First-principles data

We ran DFT (r2SCAN) on B replacing C in orthorhombic CsCNS in Pnma, #62 (1 in 8) and found that its net spin magnetisation per cell is 1 Bohr magnetons and its largest local spin magnetic moment μ_spin is 0.288 Bohr magnetons.

When PbSe (Fm-3m) is measured, the electron affinity is 4.2 eV. We ran DFT (PBE) on the (110) facet of clausthalite (lead selenide) (8.7 Å film) and found that its electron affinity is 3.52 eV.

When a sheet of Ga2TeSe in R3m (3 layers) is calculated with PBE+D3(BJ), the average nearest-neighbor distance ⟨d_NN⟩ is 2.514 Å, the distance between the outermost atomic planes is 21.14 Å and the mean spacing of neighbouring layers is 8.122 Å.

When In3Al2As2Sb3 in Imm2 is calculated with DFT (PBE), the cell volume per atom is 30.9 Å³ per atom.

When the (11-20) facet of rhombohedral RuNiAl4 in R-3m, #166 (8.1 Å film) is calculated with DFT (PBEsol), the density of states N(E) averaged over approximately E_F ± 0.2 eV is 0.469 states/eV per atom.

We ran HSE03 on a two-dimensional (2D) nanosheet of Sb2Se2S (remark: doubtful: it includes the strain energy of another functional's geometry) and found that its ΔE_mix vs. isostructural 2D Sb2S3 and 2D Sb2Se3 is 0.535 meV atom⁻¹.

Experimentally, undoped MgO (NaCl type, Fm-3m) has a band gap of 8.0 eV. When a neutral vacancy on the O sublattice in h-magnesium oxide in P6_3/mmc, #194 (32-atom cell) is calculated with mBJ, the calculated largest E_g near the Fermi energy is 3.604 eV and the calculated E_LUMO − E_HOMO is 3.604 eV.

When cubic Ti3AlN4 in P-43m, #215 is calculated with DFT (PBE) (remark: doubtful: it includes the strain energy of another functional's geometry), the formation energy from the elements is -1.29 eV/atom.

We ran WC on a two-dimensional (2D) nanosheet of 1T-hafnium diselenide in P-3m1, #164 (3 layers) and found that its VBM depth below vacuum is 5.51 eV.

We ran DFT (r2SCAN) on a neutral vacancy on the Si sublattice (site 2 of 2) in orthorhombic GeSi3O8 in Cmmm, #65 (24-atom cell) and found that its mean outward displacement of first-shell atoms from the defect site is 0.123 Å and its maximum host-atom displacement Δr_max is 0.166 Å.

We ran PET-OMat-S (machine-learned potential) on the (11-20) facet of trigonal Cd2SSe in P3m1, #156 (4.3 Å film) and found that its surface energy per unit area is 0.22 J m⁻².

When Si0.5Ge0.5 (alloy, amorphous) is measured, the optical gap is 1.45 eV (film, hydrogenated a-Si,Ge:H, about 50 at.% Ge, glow discharge, Tauc plot). We ran B3LYP on trigonal SiGe in P3m1, #156 (remark: doubtful) and found that its calculated largest E_g near the Fermi energy is 1.679 eV and its calculated E_LUMO − E_HOMO is 1.679 eV.